Calculated properties

We ran r2SCAN on V12As7 (space group P-6) and found that its V 3d PDOS per atom integrated over occupied states is 4.1, its DOS-weighted average of E − EF over occupied V 3d states is -2.03 eV, its As 4s PDOS per atom integrated over occupied states is 1.5, its DOS-weighted average of E − EF over occupied As 4s states is -12.41 eV, its As 4p PDOS per atom integrated over occupied states is 3.8 and its DOS-weighted average of E − EF over occupied As 4p states is -4.65 eV.
When intermetallic CaPdAuGa2 (space group P4/nmm, #129) is calculated with r2SCAN, the Ga 4p PDOS per atom integrated over occupied states is 2.4 and the DOS-weighted average of E − EF over occupied Ga 4p states is -3.14 eV.